Calculated properties

According to PET-MAD-S 1.6 (machine-learned potential), ordered InP0.5Sb0.5 [Pmn2_1, No. 31] has an E_f of -0.27 eV/atom.
At the LDA level, WTaCSi [R3m, No. 160] (remark: doubtful: it includes the strain energy of another functional's geometry) shows an E_f of -0.19 eV/atom.
According to PBEsol, GaBNSb [P3m1, No. 156] has an E_f of 0.06 eV/atom.
At the PBE level, CsMgI3 [P63/mmc] shows an E_f of -1.40 eV/atom.
At the r2SCAN+rVV10 level, GeSc2Se2Te2 [R3m, No. 160] (remark: doubtful: it includes the strain energy of another functional's geometry) shows an E_f of -0.53 eV/atom.
According to rev-vdW-DF2, SnZnSSe [P-6m2] has an E_f of -0.48 eV/atom.
At the r²SCAN level, PNbSe4 [Cmmm, No. 65] shows an E_f of -0.23 eV/atom.
At the PBE level, Pt5RuGe2Si [Pm, No. 6] shows an E_f of -0.36 eV/atom.
According to PBE, Hf2SnNbO8 [Amm2, No. 38] (remark: doubtful: it includes the strain energy of another functional's geometry) has an E_f of -2.65 eV/atom.
At the PBEsol level, KSrTiBiO6 [F-43m, No. 216] (remark: doubtful: it includes the strain energy of another functional's geometry) shows an E_f of -2.17 eV/atom.
According to SCAN, TaWMoAsP2 [Cm] (remark: doubtful: it includes the strain energy of another functional's geometry) has an E_f of -0.47 eV/atom.
According to PBE+U, AgCu3V2F12 [Cmmm] has an E_f of -2.31 eV/atom.
According to LDA, ordered InTe0.5Se0.25S0.25 [P3m1, No. 156] (remark: doubtful: it includes the strain energy of another functional's geometry) has an E_f of -0.40 eV/atom.
At the r2SCAN+rVV10 level, WVSiN [Pmm2, No. 25] (remark: doubtful: it includes the strain energy of another functional's geometry) shows an E_f of -0.36 eV/atom.
According to PBE, MgSnGe2Sb4 [Cm, No. 8] (remark: doubtful: it includes the strain energy of another functional's geometry) has an E_f of 0.09 eV/atom.
According to PET-OMat-S (machine-learned potential), VW2CN2 [P3m1, No. 156] has an E_f of -0.50 eV/atom.